Formula & System & Theory & Remark & Result \\
\hline
SiH(NMe2)3 adsorbed on Si(100)-(2×1), with one NH2 and one H on each dimer, and every NH2 on the same side of the row & adsorbed without dissociation, 0.85/nm² & r2SCAN+rVV10 & not checked against measurements & adsorption energy, defined as E(adsorbate/surface) − E(surface) − E(free adsorbate) -0.65 eV \\
α-cristobalite SiO2(101) surface with a single-silanol density of 4.9 nm⁻² & reaction O-SiH2(NEt2)* + H2O + H2O → O-SiH2(OH)* + HNEt2 + H2O (co-reactant's ligand exchange; following O-H* + SiH2(NEt2)2 → O-SiH2(NEt2)* + HNEt2; the grafted Si is bonded to one O of the surface), A = 1.63 nm² per surface cell & RPBE//r2SCAN+rVV10 & r2SCAN+rVV10 missed its lab check on barriers; a higher saddle may lie on the way & activation barrier from the adsorbed state 1.21 eV; ETS − E(separated reactants) 0.62 eV; activation energy of the reverse reaction starting from an intermediate 0.96 eV \\